First-principles data

* trigonal Ga2AlBAs4 in P3m1, No. 156: OFR2 formation energy from the elements -0.20 eV atom⁻¹
* orthorhombic SrO3 in Aea2, No. 41: r2SCAN low-frequency dielectric constant 9.0
* Mg2AuAlTe4 in I-42m: PET-OMAD-S (machine-learned potential) volume 31.3 Å3/atom
* monoclinic In3GaNSb3 in Pm, No. 6: r2SCAN (remark: without LO-TO splitting) top zone-centre optical mode 462 cm-1
* cubic CsRbZnTe in F-43m, No. 216: PBEsol lowest ω_opt(Γ) (< 0 if imaginary) 40.35 cm-1, mean electronic dielectric constant ε∞ 6.802, direction-averaged n(0) 2.608, birefringence (ne − no) 0.000
* ZB indium(III) phosphide, +0.8% strain applied along the [110] axis: r2SCAN0 calculated smallest direct gap 2.213 eV [lab value: unstrained InP (zincblende, F-43m): band gap 1.42 eV (direct)]
* tetragonal AuBGeO4 in I-4, No. 82: MACE-MPA-0+D3(BJ) (machine-learned potential) second-order elastic constant C44 37.02 GPa, Voigt-Reuss-Hill Poisson ratio ν_VRH 0.373
* monoclinic GaAl5P5As in Cm, No. 8, biaxially strained by -1% in the (001) plane: SCAN+rVV10 E_strain 2.319 meV atom⁻¹, mean in-plane stress σ∥ (positive = tensile) -1.943 GPa
* orthorhombic CaLaCu4 in Imm2, No. 44: PBEsol volume 18.4 Å3/atom
* rhombohedral copper chromium diselenide (CuCrSe2) in R3m, No. 160: PBEsol+SOC electronic DOS in a window of about ±0.2 eV centered on the Fermi energy 0.179 states/eV per atom, largest local magnetic moment (spin contribution) 2.983 μ_B, maximum on-site orbital magnetic moment (absolute value) 0.004 μ_B
* orthorhombic NaTlSSe in I212121, No. 24: r2SCAN mass per unit volume 4.711 g/cc, average nearest-neighbor distance ⟨dNN⟩ 2.635 Å, cell parameter a 6.557 Å, unit-cell edge length b 6.692 Å, avg. distance from Na to its 4 NNs 2.826 Å
* rhombohedral Li3MoS3F3 in R3, No. 146: HSE06 effective mass of electrons 1.00 m_e
* trigonal TaCo2As2 in P-3m1, No. 164, keeping the TaCo2P2 lattice: PBEsol electronic DOS in a window of about ±0.2 eV centered on the Fermi energy 0.504 states/eV per atom
* tetragonal LaOsSi3 in I4mm, No. 107, biaxially strained by -3% in the (001) plane: HSE06 calculated bandgap energy 0.00 eV
* monoclinic HgZn3Se2Te2 in Pm, No. 6: AM05 volume 27.6 Å3/atom
* orthorhombic Si4GeSn3 in Pmm2, No. 25, external pressure of 1 GPa: GFN1-xTB (tight binding) lowest ω_opt(Γ) (< 0 if imaginary) 29.17 cm-1